When HfMoN2 [P-6m2] is calculated with PBE, the lattice constant a is 3.005 Å, the lattice constant c is 5.582 Å, the density is 11.51 g/cm³ and the mean distance to the nearest neighbour is 2.202 Å. When Fe3GaB [Pm-3m] (on the lattice of Fe3GaN) is calculated with WC, the density of states within about 0.2 eV of the Fermi level is 0.795 states/eV per atom, the spin polarisation near the Fermi level is -51.12 % and the largest spin moment on one atom is 1.363 μB. We ran r²SCAN on GeSi3 [R-3m] and found that its lowest optical phonon at the zone centre (negative if imaginary) is 58.23 cm⁻¹. When NaAuBr2 [R-3m] is calculated with r²SCAN, the formation energy is -0.87 eV/atom. We ran LAK on TaW3Si3Ge [Pmm2, orthorhombic] and found that its density of states within about 0.2 eV of the Fermi level is 0.518 states/eV per atom. When Zn2SeTe [P2] is calculated with PBEsol, the volume is 22.6 Å³/atom. When FeCo3 [Pm-3m, cubic] is calculated with r²SCAN+rVV10, the elastic constant C44 is 141.4 GPa, the largest spin moment on one atom is 2.903 μB, the Poisson's ratio (Hill average) is 0.345, the longitudinal speed of sound in a polycrystal is 5.864 km/s, the transverse speed of sound in a polycrystal is 2.850 km/s and the elastic Debye temperature is 429.4 K. When SnPbSTe [R3m, rhombohedral] (at 1.5 GPa) is calculated with rev-vdW-DF2 (remark: doubtful), the shortest distance from Pb to its first shell of neighbours is 2.969 Å and the longest distance from Pb to its first shell of neighbours is 3.193 Å.